C on O's site next to S on O's site in α-quartz SiO2 (P3221) (charge +1, spin 1/2, about C1 symmetry, nucleus: Si with 3 O at 1.61 Å and 1 C at 1.86 Å, 1.86 Å from the atom with the most spin) was studied in hybrid DFT (HSE06), where its net unpaired spin inside the atomic Voronoi polyhedron equals 0.005 electrons, its local s-channel spin population (PAW-sphere projection) equals -0.004 electrons, its integrated p spin density inside the atomic PAW sphere equals -0.006 electrons and its d-orbital spin population in the atom's PAW sphere equals 0.004 electrons. Within PBEsol on HSE06 geometries, B on C's site next to S on C's site in 4H-SiC (P63mc) (4H polytype, charge 0, spin 1/2, on the hexagonal site of C and the quasi-cubic site of C, about C1 symmetry, nucleus: Si with 4 C at 1.88 to 1.90 Å, 2.73 Å from the atom with the most spin) (remark: probably depends on the cell's size) is found to have a net unpaired spin inside the atomic Voronoi polyhedron of 0.049 electrons. Within hybrid DFT (HSE06), the N_O–N_O complex in hafnium oxide (HfO2) (Pca2_1, No. 29) (charge -1, spin 1/2, on the O site with 3 Hf at a mean 2.10 Å and the O site with 4 Hf at a mean 2.18 Å, about C1 symmetry, nucleus: Hf with 6 O at 2.02 to 2.24 Å and 1 N at 2.17 Å, 2.17 Å from the atom with the most spin) (remark: this charge is never the stable one; the electron may be partly the host's own) is found to have a net unpaired spin inside the atomic Voronoi polyhedron of -0.002 electrons, a local s-channel spin population (PAW-sphere projection) of -0.001 electrons and a d-orbital spin population in the atom's PAW sphere of -0.005 electrons. The La_Zr–H_i complex in m-zirconia (charge +1, spin 1/2, about C1 symmetry, nucleus: La with 7 O at 2.29 to 2.45 Å and 1 H at 2.86 Å, part of the defect, 2.35 Å from the atom with the most spin) was studied in PBEsol on HSE06 geometries (remark: a lower, rearranged state exists), where its net unpaired spin inside the atomic Voronoi polyhedron equals 0.029 electrons. Within r2SCAN on HSE06 geometries, the Al_C–V_C complex in carbon (C) (Fd-3m, No. 227) (charge 0, spin 1/2, about Cs symmetry, nucleus: C with 3 C at 1.51 to 1.52 Å and 1 Al at 2.06 Å, 2.73 Å from the atom with the most spin, mean of 2 alike) is found to have a net unpaired spin inside the atomic Voronoi polyhedron of 0.108 electrons. Nb on Ga's site in wurtzite GaN (P63mc) (charge +1, spin 1/2, about C1 symmetry, nucleus: Nb with 4 N at 1.98 to 2.05 Å, part of the defect and with the most spin) was studied in DD-PBE0 on HSE06 geometries, where its net unpaired spin inside the atomic Voronoi polyhedron equals 0.741 electrons. The Ge_La–Si_La complex in A-type lanthanum oxide (charge -1, spin 1/2, about C1 symmetry, nucleus: Si with 4 O at 1.62 to 1.68 Å and 1 La at 3.22 Å, part of the defect, 4.25 Å from the atom with the most spin) was studied in DD-PBE0 on HSE06 geometries (remark: this charge is never the stable one), where its net unpaired spin inside the atomic Voronoi polyhedron equals 0.002 electrons. The Ge_Y–Si_Y complex in cubic yttrium oxide (Ia-3, No. 206) (charge +1, spin 1/2, on the Y site with 6 O at a mean 2.28 Å and the Y site with 6 O at a mean 2.28 Å, about C1 symmetry, nucleus: Si with 4 O at 1.66 to 1.69 Å, part of the defect, 3.97 Å from the atom with the most spin) was studied in PBEsol on HSE06 geometries (remark: this charge is never the stable one), where its net unpaired spin inside the atomic Voronoi polyhedron equals 0.001 electrons. The point defect W_i in zinc-blende Si0.5Ge0.5 (an ordered alloy, charge +1, spin 1/2, about C3v symmetry, nucleus: Si with 4 Ge at 2.40 to 2.41 Å, 6.04 Å from the atom with the most spin, mean of 3 alike) was studied in hybrid DFT (HSE06) (remark: sensitive to the k-mesh), where its net unpaired spin inside the atomic Voronoi polyhedron equals 0.007 electrons, its local s-channel spin population (PAW-sphere projection) equals 0.001 electrons and its integrated p spin density inside the atomic PAW sphere equals 0.003 electrons. The point defect Pd_Al in aluminum nitride (AlN) (charge -1, spin 1, about Cs symmetry, nucleus: Pd with 4 N at 2.13 to 2.16 Å, part of the defect and with the most spin) was studied in r2SCAN on HSE06 geometries, where its net unpaired spin inside the atomic Voronoi polyhedron equals 1.098 electrons. Within PBEsol on HSE06 geometries, the Bi_Si–V_Si complex in silicon (Si) (charge -1, spin 1, about C3v symmetry, nucleus: Si with 3 Si at 2.34 to 2.36 Å, with the most spin, mean of 3 alike) is found to have a net unpaired spin inside the atomic Voronoi polyhedron of 0.276 electrons. Within r2SCAN on HSE06 geometries, the Ge_Ga–Mg_Ga complex in β-gallium oxide (charge +1, spin 1/2, on the Ga site with 4 O at a mean 1.84 Å and the Ga site with 6 O at a mean 2.00 Å, about C1 symmetry, nucleus: Ga with 4 O at 1.82 to 1.91 Å, 3.25 Å from the atom with the most spin) is found to have a net unpaired spin inside the atomic Voronoi polyhedron of -0.004 electrons. The point defect Sc_Sn in rutile tin dioxide (P4_2/mnm, No. 136) (charge 0, spin 1/2, about Cs symmetry, nucleus: Sn with 6 O at 2.00 to 2.16 Å, 2.16 Å from the atom with the most spin) was studied in hybrid DFT (HSE06), where its net unpaired spin inside the atomic Voronoi polyhedron equals -0.006 electrons, its local s-channel spin population (PAW-sphere projection) equals -0.003 electrons, its integrated p spin density inside the atomic PAW sphere equals -0.006 electrons, its d-orbital spin population in the atom's PAW sphere equals -0.003 electrons and its f-projected spin magnetization within the atom's PAW sphere equals 0.001 electrons. The C_Al–Zr_Al complex in alpha-alumina (charge +1, spin 1/2, about C3 symmetry, nucleus: Al with 6 O at 1.77 to 2.21 Å, 3.0 Å from the atom with the most spin, mean of 3 alike) was studied in PBEsol on HSE06 geometries (remark: this charge is never the stable one), where its net unpaired spin inside the atomic Voronoi polyhedron equals 0.004 electrons. Al on Zr's site next to W on Hf's site in HfZrO4 (Pc) (polar orthorhombic phase, Hf and Zr in alternate (001) planes, charge -3, spin 1, about C1 symmetry, nucleus: W with 6 O at 2.09 to 2.26 Å and 1 Zr at 2.77 Å, part of the defect and with the most spin) was studied in hybrid DFT (HSE06), where its net unpaired spin inside the atomic Voronoi polyhedron equals 1.602 electrons, its local s-channel spin population (PAW-sphere projection) equals 0.080 electrons, its integrated p spin density inside the atomic PAW sphere equals 0.002 electrons and its d-orbital spin population in the atom's PAW sphere equals 1.480 electrons. The point defect Cr_Ti in rutile (titanium dioxide) (charge -1, spin 3/2, about D2h symmetry, nucleus: Cr with 6 O at 1.98 to 2.00 Å, part of the defect and with the most spin) was studied in PBEsol on HSE06 geometries, where its net unpaired spin inside the atomic Voronoi polyhedron equals 2.631 electrons. Within DD-PBE0 on HSE06 geometries, the point defect Pt_Ti in tetragonal strontium titanate (charge -1, spin 1/2, about C1 symmetry, nucleus: Pt with 6 O at 2.00 to 2.17 Å, part of the defect and with the most spin) (remark: some of the distortion may be the host's own) is found to have a net unpaired spin inside the atomic Voronoi polyhedron of 0.587 electrons. Within hybrid DFT (HSE06), the point defect Ir_i in β-silicon nitride (charge +1, spin 1, about S6 symmetry, nucleus: Si with 4 N at 1.72 to 1.76 Å, 3.47 Å from the atom with the most spin, mean of 6 alike) is found to have a net unpaired spin inside the atomic Voronoi polyhedron of 0.002 electrons and a d-orbital spin population in the atom's PAW sphere of 0.001 electrons. Within hybrid DFT (HSE06), Mg on Ga's site next to a vacancy of P in zinc-blende GaP (F-43m) (charge -3, spin 1/2, about Cs symmetry, nucleus: P with 4 Ga at 2.35 to 2.45 Å, 2.45 Å from the atom with the most spin, mean of 2 alike) is found to have a net unpaired spin inside the atomic Voronoi polyhedron of 0.016 electrons, a local s-channel spin population (PAW-sphere projection) of 0.001 electrons, an integrated p spin density inside the atomic PAW sphere of 0.005 electrons and a d-orbital spin population in the atom's PAW sphere of 0.001 electrons. The P_Ge–V_Ge complex in germanium (Ge) (at the measured lattice, charge 0, spin 1/2, about Cs symmetry, nucleus: Ge with 4 Ge at 2.44 to 2.47 Å, 4.18 Å from the atom with the most spin, mean of 2 alike) was studied in DD-PBE0 on HSE06 geometries (remark: probably depends on the cell's size; sensitive to the k-mesh), where its net unpaired spin inside the atomic Voronoi polyhedron equals 0.035 electrons. The Al_Si–N_O complex in sinoite (disilicon dinitride oxide) (charge 0, spin 1, about C1 symmetry, nucleus: Si with 4 N at 1.69 to 1.75 Å, 1.75 Å from the atom with the most spin) was studied in PBEsol on HSE06 geometries, where its net unpaired spin inside the atomic Voronoi polyhedron equals 0.001 electrons.